Simulation summary

compound, space group, system, method, remark, result
Ba3P4, "Fdd2, no. 43", holes, HSE06 with spin–orbit coupling, -, Seebeck coefficient at 600 K and a carrier concentration of 1e+18 cm⁻³ 632 μV/K; Seebeck coefficient at 600 K and a carrier concentration of 1e+19 cm⁻³ 436 μV/K; Seebeck coefficient at 600 K and a carrier concentration of 1e+20 cm⁻³ 255 μV/K; Seebeck coefficient at 600 K and a carrier concentration of 1e+21 cm⁻³ 122 μV/K
Ti2Ru3As2, "R3m, no. 160", holes, r²SCAN with spin–orbit coupling, "The undoped crystal's own electrons and holes change the coefficient by 10 μV/K or more up to 10¹⁸ per cm³ at 600 K and up to 10¹⁹ at 900 K, and the second set's often at heavier doping and lower temperature too. Those values hang on the gap, and on giving electrons and holes the same relaxation time. r2SCAN usually makes a gap too narrow. HSE06 gives these bands a gap of 0.86 eV", maximum S²σ/τ at 300 K 8.0 ×10¹⁰ W/(m K² s); maximum S²σ/τ at 600 K 26 ×10¹⁰ W/(m K² s); maximum S²σ/τ at 900 K 47 ×10¹⁰ W/(m K² s)
Co2MnSe4, "C2/m, no. 12", absolute temperature 600 K, r2SCAN, "metallic, and in good metals electrons carry most of the heat; the lattice part leaves out scattering by electrons, so may be too high", κL ∥ a (within one 100 nm grain) 1.3 W m-1 K-1; grain-interior phonon thermal conductivity parallel to b at 100 nm grain size 2.5 W m-1 K-1; κL along c in a single 100 nm grain 1.8 W m-1 K-1
La2CuAlS5, "Cmc2_1, no. 36", -, r2SCAN, -, main Raman peak position 277 cm^-1; integrated intensity of the strongest Raman line as a percentage of the total 10; absolute Raman scattering efficiency of the strongest line 230 ×10⁻⁹ per cm per sr; total Raman scattering efficiency 2200 ×10⁻⁹ per cm per sr; average electronic contribution to the dielectric constant 7.26
AgMnCrS4, "Imma, no. 74", absolute temperature 600 K, r2SCAN, -, phonon frequency below which 50% of the heat is carried for a grain size of 100 nm 56 cm^-1; phonon frequency below which 90% of the heat is carried for a grain size of 100 nm 184 cm^-1
antifluorite K2Se, -, -, r²SCAN+rVV10, -, pressure shift rate of the highest-frequency vibrational mode 13.2 cm-1/GPa; γi of the highest-frequency mode 1.90; γ_min for phonon modes with ω ≥ 50 cm-1 1.3; bulk modulus of elasticity 19 GPa
Ba3MnTi2O9, "P6_3mc, no. 186", -, r²SCAN+U, -, high-frequency edge of the phonon DOS 777 cm^-1; highest LO phonon frequency at Γ 777 cm^-1; average phonon frequency 325 cm^-1; Debye temp. (from avg. phonon frequency) 623 K; largest frequency gap in the phonon band structure 23 cm^-1; E_ZPE 60.4 meV/atom
BaTh(PO4)2, "C2/c, no. 15", -, r2SCAN, -, average phonon frequency of the Ba atoms 76 cm^-1; average phonon frequency of the Th atoms 119 cm^-1; average phonon frequency of the P atoms 640 cm^-1; average phonon frequency of the O atoms 492 cm^-1